Computed values

Formula & Space group & System & Method & Remark & Result \\
\hline
CdAg3 & Pm-3m & on the lattice of Ag3In & HSE12 & - & lowest zone-centre optic mode frequency (negative when imaginary) 97.35 cm^-1 \\
ordered Cs0.5Rb1.5Se & P-4m2 & - & PBEsol & - & lowest zone-centre optic mode frequency (negative when imaginary) 43.73 cm^-1; mean electronic dielectric constant ε∞ 3.485; mean long-wavelength refractive index 1.867 \\
CdAgPdHf & F-43m & - & HSE06 & - & lowest zone-centre optic mode frequency (negative when imaginary) 93.74 cm^-1 \\
GaFe5 & Cmmm & +0.8% biaxial strain in the (001) plane & r2SCAN & - & lowest zone-centre optic mode frequency (negative when imaginary) 99.60 cm^-1 \\
Cd2Zn3O5 & I-4m2 & - & PBEsol & - & lowest zone-centre optic mode frequency (negative when imaginary) 47.57 cm^-1; mean κ_lat (T = 300 K) 13.29 W/m·K; κL (⊥ c, 300 K) 16.47 W/m·K; average κL at 300 K (isotopically pure) 14.00 W/m·K \\
MoSrF6 & I4/m & - & PBEsol & - & lowest zone-centre optic mode frequency (negative when imaginary) 23.94 cm^-1 \\
MnNa3H6 & R-3 & -2.4% biaxial strain in the (11-20) plane & HSE06 & - & lowest zone-centre optic mode frequency (negative when imaginary) 70.64 cm^-1 \\
Sc3NiCu2 & Cmmm & +1.5% biaxial strain in the (001) plane & PET-OMat-S (machine-learned potential) & - & lowest zone-centre optic mode frequency (negative when imaginary) 37.59 cm^-1 \\
Ga3AgBa & I-4m2 & - & PBEsol & - & lowest zone-centre optic mode frequency (negative when imaginary) 50.89 cm^-1 \\
RuAl2 & I4/mmm & -0.75% uniaxial strain along [110] & r2SCAN & - & lowest zone-centre optic mode frequency (negative when imaginary) 258.4 cm^-1 \\
NaFeSe2 & I-4m2 & - & MACE-MPA-0 (machine-learned potential) & not the ground state & lowest zone-centre optic mode frequency (negative when imaginary) 70.38 cm^-1 \\
GaCa3N & Pm-3m & - & vdW-DF3-opt1 & - & lowest zone-centre optic mode frequency (negative when imaginary) 110.0 cm^-1 \\
Ag2TiCrS4 & P2/m & on the lattice of Na2TiCrS4 & MACE-MPA-0 (machine-learned potential) & - & lowest zone-centre optic mode frequency (negative when imaginary) -54.82 cm^-1 \\
In4SrBaS4Se4 & C222 & at 4 GPa & PBEsol & - & lowest zone-centre optic mode frequency (negative when imaginary) 30.84 cm^-1 \\
γ-silicon nitride & Fd-3m & +2% biaxial strain in the (111) plane & MACE-MPA-0 (machine-learned potential) & - & lowest zone-centre optic mode frequency (negative when imaginary) 291.7 cm^-1 \\
LaScIn2O6 & R-3 & on the lattice of LaAlIn2O6 & r2SCAN & - & lowest zone-centre optic mode frequency (negative when imaginary) 109.7 cm^-1; mean electronic dielectric constant ε∞ 3.866; mean long-wavelength refractive index 1.966; signed birefringence (nε − nω) -0.046 \\
ordered Sn0.2Ge0.8 & Imma & -1.2% biaxial strain in the (100) plane & PBEsol & - & lowest zone-centre optic mode frequency (negative when imaginary) 45.80 cm^-1 \\
CsCl-type cobalt monosilicide & - & +6.75% shear strain between [001] and [110] & PBEsol & - & lowest zone-centre optic mode frequency (negative when imaginary) 207.1 cm^-1 \\
Nb3B4 & Immm & -2.4% biaxial strain in the (100) plane & PBEsol & - & lowest zone-centre optic mode frequency (negative when imaginary) 202.6 cm^-1 \\
Ta2N (ditantalum nitride) & P6_3/mmc & - & HSE06 & - & lowest zone-centre optic mode frequency (negative when imaginary) 33.87 cm^-1 \\
Li2KF3 & Immm & +1.6% biaxial strain in the (010) plane & HISS & - & lowest zone-centre optic mode frequency (negative when imaginary) 121.1 cm^-1 \\
BiSr3Br3 & Pm-3m & - & r2SCAN & - & lowest zone-centre optic mode frequency (negative when imaginary) 38.98 cm^-1 \\
Ni5Mn & P4/mmm & - & PBEsol & not the ground state & lowest zone-centre optic mode frequency (negative when imaginary) 113.7 cm^-1 \\
RuLiF6 & P312 & -1.2% biaxial strain in the (0001) plane & r2SCAN & - & lowest zone-centre optic mode frequency (negative when imaginary) 127.8 cm^-1 \\